Simulation summary

Within harmonic transition-state theory on r2SCAN+rVV10//rev-vdW-DF2, the reaction CuI* → Cu* + I* on Al-terminated θ-CuAl2(001) precovered with 6.2 C2H5 per nm² (1.46 nm² cell) (remark: the same calculation in rev-vdW-DF2 missed its lab check on clean surfaces' barriers; the surface itself rearranges; the layer rearranges into a higher form than its reference, and a lower one may exist; the layer has a lower arrangement that the search missed; the barrier may be too high, as the path starts above the reactants' lowest state; the saddle has no imaginary mode on a rigid slab) is found to have a log10(k_f/s⁻¹) at 200 °C of 4.3, a log10(k_f/s⁻¹) at 300 °C of 5.7 and a log10(k_f/s⁻¹) at 400 °C of 6.6.
Within harmonic transition-state theory on RPBE//rev-vdW-DF2, the formation of CH3C(CH2)(CH3)NH2* and H* from (CH3)3CNH2* on the Rh(111) slab with EtCp preadsorbed at a surface density of 1.9 nm⁻² (cell cross-section 1.57 nm^2) (remark: may be too fast, as any rise to the separated fragments isn't counted) is found to have a log10(k_f/s⁻¹) at 200 °C of -3.0, a log10(k_f/s⁻¹) at 300 °C of -0.3 and a log10(k_f/s⁻¹) at 400 °C of 1.6.
Within harmonic transition-state theory on RPBE//rev-vdW-DF2, the elementary step CH3OH* → CH3O* + H* on Cl-covered Mo(110) with 8.9 preadsorbed Cl atoms per nm² (cell cross-section 1.12 nm^2) (remark: the reactant is unbound in this method, so this means little) is found to have a log10(k_f/s⁻¹) at 200 °C of -4.9, a log10(k_f/s⁻¹) at 300 °C of -2.3 and a log10(k_f/s⁻¹) at 400 °C of -0.5.
Within harmonic transition-state theory on r2SCAN+rVV10//rev-vdW-DF2, the conversion of adsorbed CH3 and adsorbed oxygen into adsorbed CH2 and adsorbed OH on Ir(100) (remark: the same calculation in rev-vdW-DF2 missed its lab check on barriers; a lower minimum lies just before the saddle) is found to have a common logarithm of the rate constant of the forward reaction in s⁻¹ per site, at 200 °C and unit coverages of 5.2, a common logarithm of the rate constant of the forward reaction in s⁻¹ per site, at 300 °C and unit coverages of 6.5 and a common logarithm of the rate constant of the forward reaction in s⁻¹ per site, at 400 °C and unit coverages of 7.5.
Within harmonic transition-state theory on r2SCAN+rVV10//rev-vdW-DF2, the reaction Ru(CH3)Cp(CO)2* → Ru(CH3)(CO)2* + (Cp)* on Ru(0001) precovered with 10.1 H per nm² (1.59 nm² cell) (remark: the same calculation in rev-vdW-DF2 missed its lab check on clean surfaces' barriers; the search may have missed a lower arrangement of the layer; DFT didn't follow the whole path; may be too fast, as any rise to the separated fragments isn't counted) is found to have a log10(k_f/s⁻¹) at 200 °C of 6.0, a log10(k_f/s⁻¹) at 300 °C of 7.5, a log10(k_f/s⁻¹) at 400 °C of 8.5 and a log10 of the reactive sticking probability at 300 °C, assuming no blocking by the layer of 0.0.
Within harmonic transition-state theory on r2SCAN+rVV10//rev-vdW-DF2, the dissociation of adsorbed SiHCl3 into adsorbed SiHCl2 and Cl on the I-covered, Si-terminated Mo3Si(110) surface (5.9 I nm⁻²) (cell cross-section 1.35 nm^2) (remark: the same calculation in rev-vdW-DF2 missed its lab check on clean surfaces' barriers; the layer rearranges into a higher form than its reference, and a lower one may exist; only an estimate, as no saddle converged) is found to have a log10(k_f/s⁻¹) at 200 °C of -12.0, a log10(k_f/s⁻¹) at 300 °C of -8.0, a log10(k_f/s⁻¹) at 400 °C of -5.1 and a log10 of the reactive sticking probability at 300 °C, assuming no blocking by the layer of -21.4.